Computed values

Formula; Symmetry; Case; Theory; Remark; Result
CrCo2Ga; Fm-3m; Mo substituting for Cr, 1 in 8; DFT-PBEsol; -; substitution energy -0.04 eV
chromium gallium carbide MAX phase; -; -; HISS; -; density of states within about 0.4 eV of the Fermi energy 0.268 states/eV per atom
cubic MgTiIrGa; F-43m; Nb at the Ti position (NbTi), 1 of 16 replaced; DFT-PBEsol; -; substitution energy 1.40 eV
PtRh2S4; I41/amd; -; DFT-r2SCAN; -; density of states within about 0.4 eV of the Fermi energy 0.494 states/eV per atom
Hf2Pt2InBi; I-42d; -; DFT-HSE06; -; "calculated widest gap in the density of states around EF 1.077 eV; calculated ε(lowest unoccupied) − ε(highest occupied) 1.077 eV"
Mg2ScNbO6; R3; P substituting for O (site 1 of 2), 1 in 24; DFT-HSE06; -; "calculated widest gap in the density of states around EF 1.900 eV; calculated ε(lowest unoccupied) − ε(highest occupied) 1.900 eV; total spin magnetic moment of the cell 1 μ_B; maximum spin magnetic moment on a single atom 0.441 μ_B"
monoclinic Y2ScZr3N6; C2/m; (0 1 0) slab, 4.9 Å thick layer; r2SCAN+SOC; -; workfunction 2.63 eV
orthorhombic Fe5As; Cmmm; -; DFT-PBEsol; without LO-TO splitting; ω_max(Γ) 317 1/cm